Simulation summary

bare cobalt(0001), reaction Hf(NMe2)4 → C8H23HfN4* + H* (by C-H scission; Hf(NMe2)4 = tetrakis(dimethylamido)hafnium) at a full inhibitor layer of acetylacetone (enol) (bound by Hacac → C5H7O2* + ½ H2; 2.7 per nm²), supercell area 1.47 nm², p_gas = 10 Pa by transition-state theory on r2SCAN+rVV10 (remark: not checked against measurements; a product has no bond to the surface, and might desorb; assumes that the H is carried off; from a constrained structure, not a true saddle; the inhibitors move aside, over an unknown barrier; with estimated vibrations) → log10(r_net / s⁻¹) per site at 150 °C, competing reactions neglected -20.2, log10(r_net / s⁻¹) per site at 250 °C, competing reactions neglected -17.4, log10(r_net / s⁻¹) per site at 350 °C, competing reactions neglected -15.4
bare ruthenium(0001), reaction Ta(NMe2)5 → Ta(NMe2)4* + NMe2* (Ta(NMe2)5 = pentakis(dimethylamido)tantalum) at a full inhibitor layer of acetylacetone (enol) (bound by Hacac → C5H7O2* + ½ H2; 2.5 per nm²), supercell area 1.57 nm², p_gas = 10 Pa by transition-state theory on r2SCAN+rVV10 (remark: not checked against measurements; from a constrained structure, not a true saddle; the final products' energy is unknown; the inhibitors move aside, over an unknown barrier; with estimated vibrations) → log10(r_net / s⁻¹) per site at 150 °C, competing reactions neglected -27.2, log10(r_net / s⁻¹) per site at 250 °C, competing reactions neglected -23.3, log10(r_net / s⁻¹) per site at 350 °C, competing reactions neglected -20.6
hydroxylated monoclinic ZrO2 (-111) surface with a bridging OH density of 4.5 nm⁻², reaction O-H* + MoO2Cl2 → O-MoO2Cl* + HCl at a full inhibitor layer of aniline (bound by aniline + OH* → C6H6N* + H2O; 2.3 per nm²), less one molecule per cell,, supercell area 1.33 nm², p_gas = 10 Pa by transition-state theory on r2SCAN+rVV10 (remark: not checked against measurements; no saddle was found; the products lie above the transition state; with estimated vibrations) → log10(r_net / s⁻¹) per site at 250 °C, competing reactions neglected 4.0, log10(r_net / s⁻¹) per site at 400 °C, competing reactions neglected 4.2, log10(r_net / s⁻¹) per site at 550 °C, competing reactions neglected 4.1
amorphous-like RuO2 layer on Ru(0001) with 3.8 surface OH per nm² (modelling Ru's native oxide), reaction O-H* + Ru(tmm)(CO)3 → O-Ru(CO)3(tmm·H)* (Ru(tmm)(CO)3 = tricarbonyl(trimethylenemethane)ruthenium) at a full inhibitor layer of acetic acid (bound by AcOH + OH* → C2H3O2* + H2O; 3.8 per nm²), less one molecule per cell,, supercell area 1.57 nm², p_gas = 10 Pa by transition-state theory on r2SCAN+rVV10 (remark: not checked against measurements; one patch of a glass that a learned potential made; other bonds change too; the product can fall back, so it assumes a further step that takes 1 s; the reference layer relaxed to a lower form; with estimated vibrations) → log10(r_net / s⁻¹) per site at 150 °C, competing reactions neglected -12.2, log10(r_net / s⁻¹) per site at 250 °C, competing reactions neglected -12.6, log10(r_net / s⁻¹) per site at 350 °C, competing reactions neglected -12.8
a-Al2O3 with a surface OH coverage of 7.2 per nm², reaction O-H* + MoF6 → O-MoF5* + HF at a full inhibitor layer of butylphosphonic acid (bound by BuPO3H2 + OH* → PC4H10O3* + H2O; 5.4 per nm²), supercell area 1.11 nm², p_gas = 10 Pa by transition-state theory on HSE06-D3(BJ)//r2SCAN+rVV10 (remark: not checked against measurements; from a constrained structure, not a true saddle; one patch of a glass that a learned potential made; the final products' energy is unknown; the reference layer relaxed to a lower form; the slab has a lower form; with estimated vibrations) → log10(r_net / s⁻¹) per site at 250 °C, competing reactions neglected -50.5, log10(r_net / s⁻¹) per site at 400 °C, competing reactions neglected -39.5, log10(r_net / s⁻¹) per site at 550 °C, competing reactions neglected -32.5
bare molybdenum(110), reaction MoCl5 → MoCl5* (between the inhibitors) at a full inhibitor layer of butylamine (bound by BuNH2 → C4H10N* + ½ H2; 5.9 per nm²), supercell area 1.54 nm², p_gas = 10 Pa by transition-state theory on rev-vdW-DF2//r2SCAN+rVV10 (remark: not checked against measurements; each molecule is taken to wait as the bound ion; from a constrained structure, not a true saddle; the adsorbed precursor is ionized, so this holds only at about one per cell; the inhibitors move aside, over an unknown barrier; the top may be a constrained point on the way into the layer; with estimated vibrations) → log10(r_net / s⁻¹) per site at 250 °C, competing reactions neglected -12.6, log10(r_net / s⁻¹) per site at 400 °C, competing reactions neglected -10.0, log10(r_net / s⁻¹) per site at 550 °C, competing reactions neglected -8.3
methylated amorphous SiO2 (a model of SiOCH), with 2.8 Si-CH3 and 1.4 OH per nm², carrying the product of O-H* + Ru(EtCp)2 → O-Ru(EtCp)* + EtCpH, reaction Ru(EtCp)* + H2 → RuH* + EtCpH, supercell area 1.45 nm², p_gas = 10 Pa by transition-state theory on ωB97M-V//r2SCAN+rVV10 (remark: not checked against measurements; a lower path may exist; a spin crossing wasn't calculated; one patch of a glass that a learned potential made; the precursor's own reaction is doubtful; the product can fall back, so it assumes a further step that takes 1 s; the slab may have a lower form) → log10(r_net / s⁻¹) per site at 150 °C, competing reactions neglected -27.9, log10(r_net / s⁻¹) per site at 250 °C, competing reactions neglected -20.9, log10(r_net / s⁻¹) per site at 350 °C, competing reactions neglected -16.2, log10(r_net / s⁻¹) per site at 450 °C, competing reactions neglected -12.8
bare tungsten(110), reaction MoO2(acac)2 → MoO(acac)2* + O* (MoO2(acac)2 = bis(acetylacetonato)dioxomolybdenum), supercell area 1.48 nm², p_gas = 10 Pa by transition-state theory on rev-vdW-DF2//r2SCAN+rVV10 (remark: this method missed its lab check on sticking probabilities; a higher saddle may lie on the way; a structure isn't fully relaxed; other bonds change too; the adsorbed molecule has a nearly broken bond; the saddle may be that of another motion; with estimated vibrations) → log10(r_net / s⁻¹) per site at 150 °C, competing reactions neglected 4.2, log10(r_net / s⁻¹) per site at 250 °C, competing reactions neglected 4.1, log10(r_net / s⁻¹) per site at 350 °C, competing reactions neglected 4.1, log10(r_net / s⁻¹) per site at 450 °C, competing reactions neglected 4.0
Cu2O(100) slab with 5.6 bridge-bonded OH per nm² (native Cu oxide model), reaction O-[C3H9Si]* + Ru(EtCp)2 → O-Ru(EtCp)* + [C3H9Si]EtCp (Ru(EtCp)2 = bis(ethylcyclopentadienyl)ruthenium) at a full inhibitor layer of (dimethylamino)trimethylsilane (bound by SiMe3(NMe2) + H* → SiC3H9* + C2H7N; 2.8 per nm²), supercell area 1.43 nm², p_gas = 10 Pa by transition-state theory on rev-vdW-DF2//r2SCAN+rVV10 (remark: not checked against measurements; from a constrained structure, not a true saddle; the final products' energy is unknown; with estimated vibrations) → log10(r_net / s⁻¹) per site at 150 °C, competing reactions neglected -61.4, log10(r_net / s⁻¹) per site at 250 °C, competing reactions neglected -49.7, log10(r_net / s⁻¹) per site at 350 °C, competing reactions neglected -41.8
clean C54-TiSi2(001), reaction Ru(tmm)(CO)3 → Ru(tmm)(CO)2* + CO* (Ru(tmm)(CO)3 = tricarbonyl(trimethylenemethane)ruthenium) at a full inhibitor layer of acetylacetone (enol) (bound by Hacac → C5H7O2* + H*; 2.6 per nm²), supercell area 1.57 nm², p_gas = 10 Pa by transition-state theory on r2SCAN+rVV10 (remark: not checked against measurements; a higher saddle may lie on the way; from a constrained structure, not a true saddle; other bonds change too; the inhibitors move aside, over an unknown barrier; the product can fall back, so it assumes a further step that takes 1 s; the slab has a lower form; with estimated vibrations) → log10(r_net / s⁻¹) per site at 150 °C, competing reactions neglected -30.7, log10(r_net / s⁻¹) per site at 250 °C, competing reactions neglected -27.7, log10(r_net / s⁻¹) per site at 350 °C, competing reactions neglected -25.7
β-Si3N4(0001) with 6.0 × 10¹⁴ cm⁻² OH and 6.0 × 10¹⁴ cm⁻² NH, reaction O-H* + Hf(OtBu)4 → O-Hf(OtBu)3* + tBuOH (Hf(OtBu)4 = tetrakis(tert-butoxo)hafnium), supercell area 1.50 nm², p_gas = 10 Pa by transition-state theory on optB88-vdW//r2SCAN+rVV10 (remark: r2SCAN+rVV10 missed its lab check on sticking probabilities; the slab has a lower form) → log10(r_net / s⁻¹) per site at 150 °C, competing reactions neglected 3.8, log10(r_net / s⁻¹) per site at 250 °C, competing reactions neglected 2.1, log10(r_net / s⁻¹) per site at 350 °C, competing reactions neglected 0.7, log10(r_net / s⁻¹) per site at 450 °C, competing reactions neglected -0.3
Si(100) (2×1) reconstructed surface with every dimer atom capped by one H, reaction MoCl5 → MoCl4* + Cl* (opening one of the surface's Si-Si bonds), supercell area 1.18 nm², p_gas = 10 Pa by transition-state theory on optB88-vdW//r2SCAN+rVV10 (remark: r2SCAN+rVV10 missed its lab check on sticking probabilities; a lower path may exist; the product can fall back, so it assumes a further step that takes 1 s; with estimated vibrations) → log10(r_net / s⁻¹) per site at 150 °C, competing reactions neglected -5.8, log10(r_net / s⁻¹) per site at 250 °C, competing reactions neglected -6.5, log10(r_net / s⁻¹) per site at 350 °C, competing reactions neglected -7.6, log10(r_net / s⁻¹) per site at 450 °C, competing reactions neglected -8.4
amorphous WO3 with 4.1 × 10¹⁴ OH/cm² (model of W native oxide), reaction hexyne → C6H9* + H* (by C-H scission; hexyne = 3-hexyne), supercell area 1.46 nm², p_gas = 10 Pa by transition-state theory on r2SCAN+rVV10 (remark: this method missed its lab check on sticking probabilities; a by-product's leaving isn't counted; a lower path may exist; a spin crossing wasn't calculated; its electronic state is in doubt; one patch of a glass that a learned potential made; the product can fall back, so it assumes a further step that takes 1 s; with estimated vibrations) → log10(r_net / s⁻¹) per site at 150 °C, competing reactions neglected -22.6, log10(r_net / s⁻¹) per site at 250 °C, competing reactions neglected -21.0, log10(r_net / s⁻¹) per site at 350 °C, competing reactions neglected -20.0, log10(r_net / s⁻¹) per site at 450 °C, competing reactions neglected -19.3
a-HfO2 with a surface OH coverage of 6.7 per nm², reaction O-H* + Ru(dmpd)2 → O-Ru(dmpd)* + Hdmpd (Ru(dmpd)2 = bis(2,4-dimethylpentadienyl)ruthenium), supercell area 1.19 nm², p_gas = 10 Pa by transition-state theory on r2SCAN+rVV10 (remark: this method missed its lab check on sticking probabilities; an approximate top, which may be no true saddle; one patch of a glass that a learned potential made; the saddle may be that of another motion) → log10(r_net / s⁻¹) per site at 150 °C, competing reactions neglected -5.0, log10(r_net / s⁻¹) per site at 250 °C, competing reactions neglected -2.3, log10(r_net / s⁻¹) per site at 350 °C, competing reactions neglected -2.0, log10(r_net / s⁻¹) per site at 450 °C, competing reactions neglected -1.9
TiN(100) (clean surface), reaction [C2H3O2]* + MoOF4 → F* + [C2H3O2]MoOF3* at a full inhibitor layer of acetic acid (bound by AcOH → C2H3O2* + ½ H2; 5.6 per nm²), supercell area 1.78 nm², p_gas = 10 Pa by transition-state theory on r2SCAN+rVV10 (remark: not checked against measurements; each molecule is taken to wait as the bound ion; its electronic state is in doubt; the adsorbed precursor is ionized, so this holds only at about one per cell; the product can fall back, so it assumes a further step that takes 1 s; with estimated vibrations) → log10(r_net / s⁻¹) per site at 250 °C, competing reactions neglected -1.5, log10(r_net / s⁻¹) per site at 400 °C, competing reactions neglected -4.0, log10(r_net / s⁻¹) per site at 550 °C, competing reactions neglected -5.8
bare copper(111), reaction RuO4 → RuO3* + O* at a full inhibitor layer of methanethiol (bound by MeSH → CH3S* + ½ H2; 6.1 per nm²), supercell area 1.48 nm², p_gas = 10 Pa by transition-state theory on optB88-vdW//r2SCAN+rVV10 (remark: not checked against measurements; the adsorbed precursor is ionized, so this holds only at about one per cell; with estimated vibrations) → log10(r_net / s⁻¹) per site at 150 °C, competing reactions neglected 3.8, log10(r_net / s⁻¹) per site at 250 °C, competing reactions neglected 0.9, log10(r_net / s⁻¹) per site at 350 °C, competing reactions neglected -1.2